Simulation summary

According to PBE+U, Ba3CaV2O9 [P63/mmc] has a ΔE_f of -3.0 eV/atom. In the lab, PdLa (Cmcm) shows a formation enthalpy of -150 kJ/mol (298 K, high temperature calorimetry). According to DFT-r2SCAN, PdLa [Cmcm] (remark: doubtful: it includes the strain energy of another functional's geometry) has a ΔE_f of -0.9 eV/atom. According to DFT-PBEsol, YIn5N6 [P2/m] has a ΔE_f of -0.2 eV/atom. At the DFT-PBEsol level, In4PAs2Sb [P3m1] shows a ΔE_f of -0.1 eV/atom.